Calculated properties

With PBEsol, we obtain for the (101) facet of AgBiOSe (P4/nmm, no. 129) (thickness t = 7.3 Å) an ionization energy of 4.87 eV.
With r²SCAN+D3(BJ)-ATM, we obtain for neutral Vac_Se (3-fold site) in a sheet of YHSe₂ (32-atom host supercell) (remark: doubtful) an ionization energy of 6.36 eV.
Calculations on the (100) facet of NaAgN₂O₄ (Fdd2, no. 43) (thickness t = 3.8 Å) with HSE06 yield an ionization energy of 6.74 eV.
With rev-vdW-DF2, we obtain for an isolated sheet of platinum diselenide (R-3m, no. 166) (3L) an ionization energy of 5.37 eV.
With r²SCAN+D3(BJ), we obtain for the (0001) surface of Sn2Se3 (R-3c) (13.0 Å film) an ionization energy of 5.04 eV.
Calculations on the (11-20) facet of FrZnBi (P-6m2, no. 187) (thickness t = 7.0 Å) with HSE06 yield an ionization energy of 3.76 eV.
Calculations on an isolated sheet of WMo₄S₄Se₆ with TASK (remark: doubtful) yield an ionization energy of 5.77 eV.
Calculations on the (010) facet of K₂SrZn₂S₄ (C2/m, no. 12) (thickness t = 4.0 Å) with r²SCAN+D3(BJ)-ATM yield an ionization energy of 4.67 eV.
With r2SCAN, we obtain for an isolated sheet of Ge₂Si₁₀H₃ an ionization energy of 4.62 eV.
With HSE06, we obtain for the (001) facet of IrPTe (P2₁3, no. 198) (thickness t = 15.1 Å) an ionization energy of 5.30 eV.
With HSE06, we obtain for an isolated sheet of ZrTiSe₂Te₂ an ionization energy of 5.04 eV.
Calculations on the (010) facet of LiAuS₂ (C2/m, no. 12) (thickness t = 12.4 Å) with BEEF-vdW yield an ionization energy of 5.14 eV.
Calculations on the (11-20) facet of K₆O₂Se (P-31m, no. 162) (thickness t = 13.8 Å) with vdW-DF2 yield an ionization energy of 2.71 eV.
Calculations on an isolated sheet of Zr₂TiPdTe₈ with r2SCAN yield an ionization energy of 4.83 eV.
Calculations on the (100) surface of CuMoO4-III (P-1) (9.3 Å film) with r2SCAN (remark: not the ground state) yield an ionization energy of 5.33 eV.
With r²SCAN+D4, we obtain for an isolated sheet of AsP (P2₁/m, no. 11) (layer count 1) an ionization energy of 5.82 eV.